Computed values

vacancy-trapped H atom on an O site in amorphous In–Ga–Sn–Zn–O, In:Ga:Sn:Zn = 2:1:1:2, 12 sampled sites that can trap electrons, Fermi level at the conduction band minimum by DD-PBE0 (remark: a learned potential made the glass; not checked against measurements) → site fraction with stable q = +1 92 %, site fraction with stable q = -1 8 %
a-InGaZnO (In:Ga:Zn = 3:2:1), O atom (bonded to 1 In and 2 Ga at 1.80 to 2.17 Å), defect-free, quenched sample 7 by HSE06 on r²SCAN geometries (remark: such values missed their lab check; a learned potential made the glass) → ¹⁷O C_Q 4.45 MHz
titanium(IV) carbide in Fm3̄m, cubic, vacancy-mediated migration of Sb, on Ti's site, paired with a vacancy of Ti by optB86b-vdW on r²SCAN geometries (remark: the same calculation in r2SCAN missed its lab check; a lower path may be missing) → activation energy for diffusion with a frozen-in vacancy concentration 3.41 eV
hydroxylated wz-ZnO(0001) (5.6 μ-OH nm⁻²), Cl atom (bonded to 2 F, and to O of the surface) of intact adsorbed ClF3, coverage 0.92 per nm² by r²SCAN+rVV10 (remark: the slab has an unscreened polarization field; partly dissociated, with a bond stretched by over 18%; at best metastable, as a reacted form is lower; a bond of the surface opens) → Cl-F bond length (min) 1.70 angstrom, largest bonded Cl–F distance 1.88 angstrom, Cl–O(surf) bond length 1.79 angstrom, height z (z = 0 at the top heavy atom of the adsorbate-free surface) 1.5 angstrom
rutile (titanium(IV) oxide), vacancy on the Ti sublattice (V(Ti)), net spin 0 μB at charge -2 and 1 μB at charge -3, in a metastable form at charge -3 by HISS (remark: one charge is never the lowest (negative U); depends on the cell's size) → total mass-weighted distortion ΔQ (-2/-3) 1.29 amu^½ Å, maximum ionic displacement between the -2 and -3 charge states 0.12 angstrom
interstitial Ge in amorphous Ta₂O₅, charge +4, mean over cells by PBEsol on r²SCAN geometries (remark: not checked against measurements; a learned potential made the glass; a lower path may be missing) → diffusion barrier for 10 Å of travel starting at the global-minimum site 2.57 eV
HfB2 in P6/mmm, interstitial F, under 1 bar each of HF and H2, if no compound forms by r2SCAN (remark: not checked against measurements) → base-10 logarithm of the solid solubility of fluorine at 100 °C in atoms per matrix atom -84.6, base-10 logarithm of the solid solubility of fluorine at 400 °C in atoms per matrix atom -49.2, base-10 logarithm of the solid solubility of fluorine at 800 °C in atoms per matrix atom -32.8
gaseous SiBrI, name: bromoiodosilylene by binary-encounter-Bethe (BEB) theory on Hartree-Fock orbitals with an ωB97M-V threshold (remark: this method missed its lab check) → maximum total electron-impact ionization cross section 12.7 Å²
4H-carborundum, P–B defect pair (P(Si)–B(C)), 4H polytype, charge +1, spin 1/2, on the quasi-cubic site of C and the quasi-cubic site of Si, about C1 symmetry, nucleus: Si with 4 C at 1.88 to 1.91 Å, 4.78 Å from the atom with the most spin, mean of 2 alike by HSE06 (remark: rough, as it's sensitive to the k-mesh; the isotropic part lacks core polarization) → smallest-magnitude principal value of the ²⁹Si hyperfine tensor 3.79 MHz, ²⁹Si principal hyperfine coupling constant (intermediate in magnitude) 13.9 MHz, largest-magnitude principal component of A(²⁹Si) 14.5 MHz
aluminium nitride, Au at the Al position (Au(Al)), net spin 3 μB at charge +1 and 2 μB at charge 0 by r2SCAN (remark: such barriers missed their lab check, and real ones can be far lower) → classical h⁺ capture barrier (CCD curve crossing, q_initial = 0) 0.04 eV, Marcus hole-capture barrier, q = 0 0.04 eV
alpha-Ga2O3 in R-3c, S on O's site, neutral, averaged over directions by r²SCAN + T-matrix and Boltzmann transport (remark: this method missed its lab check) → 300 K lattice thermal conductivity at a defect density of 1E17 cm-3 16.3 W/(m·K), 300 K lattice thermal conductivity at a defect density of 1E18 cm-3 16.3 W/(m·K), phonon contribution to the thermal conductivity at 300 K with 1 × 10¹⁹ defects per cm³ 16.1 W/(m·K), lattice heat conductivity for 1 × 10²⁰ defects per cubic centimetre at 300 K 14.6 W/(m·K), κL at 300 K with 1 × 10²¹ defects/cm³ 9.58 W/(m·K)
Sc-doped GaP (F-43m, 7.7×10²⁰ cm⁻³, 3.12% of Ga sites substituted), periodic array of neutral dopants, at the undoped r2SCAN lattice, no spin-orbit coupling by TASK on r²SCAN geometries (remark: not checked against measurements) → conduction band edge shift ΔEc on doping (lowest split level) -0.175 eV, fraction of conduction-band-edge spectral weight in the lowest of the split levels 57 %, change in energy on doping of the second-lowest level arising from the conduction band edge splitting 0.117 eV, CB-edge spectral weight in the 2nd-lowest split level 22 %, energy change from undoped to doped crystal for the third-lowest sublevel of the conduction band minimum 0.282 eV, spectral weight of the third-lowest level into which the conduction band edge splits 7 %
electrode reaction [Cu(C₂H₆O₂)(H₂O)₅]²⁺ + e⁻ = [Cu(C₂H₆O₂)(H₂O)₂]⁺ + 3 H₂O in aqueous solution, ligand, in any protonation state: ethylene glycol by ωB97M-V/C-PCM//B3LYP-D4 with no outer waters and a literature proton hydration energy (remark: the same calculation in ωB97M-V/SMD missed its lab check) → standard reduction potential E° versus the standard hydrogen electrode 0.81 V
thermal ALD of Cu on Cu(111) from Cu(P(CH3)3)Cp, then CH3CH2OH, doses: 10 Pa for 2 s then 100 Pa for 10 s, with 5 s purges by a mean-field microkinetic model on optB88-vdW//rev-vdW-DF2 (worse than guessing on published processes) (remark: this model missed its lab check; the precursor already loosens a ligand as it lands; the model has no sink for the precursor's carbon, so any that stays limits growth; no growth of Cu, with solid C favoured; that may be false, as this functional puts deposition too far uphill) → net Cu growth per cycle at 300 °C 0.00 atoms/nm²
CH₃C(CH)NH₂(ads) → CH₃C(C)NH₂(ads) + H(ads) on the Pt(111) surface by harmonic transition-state theory on RPBE//rev-vdW-DF2 → log10(k1/s⁻¹), forward step, T = 200 °C 11.9, log10(k1/s⁻¹), forward step, T = 300 °C 12.3, log10(k1/s⁻¹), forward step, T = 400 °C 12.7, log10 of the reverse rate constant in s⁻¹ at 300 °C, per site at unit coverages 4.5
single Pd-for-Ta substitution 0.6 Å deep in the N-terminated ε-TaN(101̄1) slab by BEEF-vdW on rescaled rev-vdW-DF2 geometries (remark: the same calculation in rev-vdW-DF2 missed its lab check on pure metals) → E_sub (Pd replacing Ta, solid Pd and Ta as references) 1.39 eV